DFT results

bare (001) face of TiSi2 in the C54 structure (Strukturbericht notation), reaction MoCl5 → MoCl4* + Cl* at a full inhibitor layer of acetic acid (bound by AcOH → C2H3O2* + H*; 3.2 per nm²), less one molecule per cell,, 1.57 nm² cell by r2SCAN+rVV10 (remark: the slab has a lower form) → Mo–Cl distance between the reacting atoms in the transition state 3.34 Å, Mo–Si distance between the reacting atoms in the transition state 2.56 Å, Cl–Ti distance between the reacting atoms in the transition state 2.49 Å
clean W(110) surface, reaction MoCl5 → MoCl4* + Cl* at a full inhibitor layer of trimethoxy(propyl)silane (bound by Si(nPr)(OMe)3 → SiC5H13O2* + CH2O* + ½ H2; 2.0 per nm²), 1.48 nm² cell by r2SCAN+rVV10 (remark: an unconfirmed saddle; the reference layer relaxed to a lower form) → Mo–Cl distance between the reacting atoms in the transition state 2.96 Å, Mo–W distance between the reacting atoms in the transition state 3.22 Å, Cl–W distance between the reacting atoms in the transition state 3.48 Å
clean (100) surface of TiN, reaction MoOCl4 → MoOCl3* + Cl* at a full inhibitor layer of pyridine (bound by pyridine → C5H4N* + ½ H2; 4.5 per nm²), 1.78 nm² cell by r2SCAN+rVV10 (remark: its electronic state is in doubt) → Mo–Cl distance between the reacting atoms in the transition state 3.11 Å, Cl–Ti distance between the reacting atoms in the transition state 2.62 Å
clean Mo(110) surface, reaction MoO2Cl2 → MoO2Cl* + Cl* at a full inhibitor layer of chlorotrimethylsilane (bound by SiMe3Cl → SiC3H9* + Cl*; 2.0 per nm²), 1.54 nm² cell by r2SCAN+rVV10 (remark: an unconfirmed saddle; the inhibitors move aside, over an unknown barrier) → smaller reactive Mo-Cl separation at the transition state 2.52 Å, TS Mo···Cl distance, longer reacting contact 2.79 Å, reacting Mo–Mo distance in the transition state 2.62 Å